{"compound": "NbW₂S₃Se₃", "system": "neutral selenium vacancy (next to 3 W) in a sheet, 27-atom cell", "method": "RPBE", "remark": "doubtful", "vacuum work function [eV]": 5.4}
{"compound": "LaB₆(111)", "space_group": "Pm3̄m", "system": "7.2 Å film", "method": "GGA-PBEsol", "specific surface energy [J/m^2]": 1.8}
{"compound": "B2 ScCu", "space_group": "Pm-3m", "system": "(110) surface, 9.2 Å film", "method": "GGA-PBE", "density of electronic states g(E) within roughly 0.2 eV on either side of the Fermi level [states/eV per atom]": 0.990}
{"compound": "Fe₂Ni", "space_group": "I4/mmm", "system": "under -2% of biaxial strain in the (001) plane", "method": "WC", "density of electronic states g(E) within roughly 0.4 eV on either side of the Fermi level [states/eV per atom]": 0.831, "spin polarization around the Fermi energy [%]": -18.82, "maximum local spin moment [Bohr magnetons]": 2.469}
{"compound": "Nb₂Cr₂CN", "space_group": "P4mm", "method": "LDA", "density of electronic states g(E) within roughly 0.2 eV on either side of the Fermi level [states/eV per atom]": 0.429}
{"compound": "L11 PtAg(112̄0)", "system": "8.3 Å film", "method": "GGA-PBE", "remark": "doubtful: it includes the strain energy of another functional's geometry", "specific surface energy [J/m^2]": 1.7}
{"compound": "ScHf₂C₃(101̄0)", "space_group": "P3̄m1", "system": "11.3 Å film", "method": "GGA-PBEsol", "vacuum work function [eV]": 4.0}
{"compound": "Cd6S5Te", "space_group": "P1", "method": "r²SCAN", "lattice parameter a [Å]": 4.252, "unit cell dimension b [Å]": 8.108, "cell length c [Å]": 10.07, "mass density [g/cm^3]": 4.947, "average nearest-neighbor distance [Å]": 2.570, "average distance d_avg from Te to the 4 nearest atoms [Å]": 2.776}
{"compound": "beta-Si₃N₄(0001)", "space_group": "P6₃/m", "system": "5.8 Å film", "method": "HSE06@PBE", "EA [eV]": 3.3, "experiment": "Si3N4 (amorphous): electron affinity 2 eV"}
{"compound": "Ti₃O₅(001)", "space_group": "Cmcm", "system": "5.0 Å film", "method": "GGA-PBEsol", "IP [eV]": 4.8}
{"compound": "Cs₂InAlBr₄Cl₂(100)", "space_group": "I4/mmm", "system": "15.8 Å film", "method": "WC", "remark": "doubtful: the cells may differ in a second way, such as a distortion that only some of them made, so their differences needn't come from the stated change", "calculated direct gap Eg,dir [eV]": 3.357}
{"compound": "tetradymite-type Bi₂Se₂Te", "system": "atomically thin sheet, 3 layers", "method": "r2SCAN+D4", "EA [eV]": 4.7}
{"compound": "Hf2Zr2P4I3Cl", "system": "sheet", "method": "MACE-MPA-0+D3(BJ) (machine-learned potential)", "mixing energy relative to isostructural HfZrP₂Cl₂ and HfZrP₂I₂ sheets [meV/atom]": 8.848}
{"compound": "In3Te4", "space_group": "R-3m", "system": "P substituting for Te (3-fold site), 1 in 16", "method": "r2SCAN+D3(BJ)", "remark": "doubtful: the average over energy may be far from the value at the Fermi level itself, and can even change the other way", "density of electronic states g(E) within roughly 0.4 eV on either side of the Fermi level [states/eV per atom]": 0.207}
{"compound": "Si3Ge5", "space_group": "P-43m", "method": "GFN1-xTB (tight binding)", "calculated band gap [eV]": 0.2}
{"compound": "Mg2Bi3SbO12", "space_group": "Cmm2", "method": "r²SCAN", "average volume per atom [Å³ per atom]": 12}